DFT results

At the G₀W₀@PBEsol level, MgCu3 (Pm-3m) (start: PBEsol) shows a lifetime of electrons at 2 eV by G0W0 from PBEsol of 10.9 fs, an inelastic mean free path of electrons at 2 eV by G0W0 from PBEsol of 12.1 nm, a lifetime of holes at 2 eV by G0W0 from PBEsol of 22.0 fs, an inelastic mean free path of holes at 2 eV by G0W0 from PBEsol of 3.6 nm and an inelastic mean free path of electrons at 5 eV by G0W0 from PBEsol of 2.7 nm.
According to HSE, Sr6La2Al4O15 (Cc) has a volume of 14.1 Å³/atom.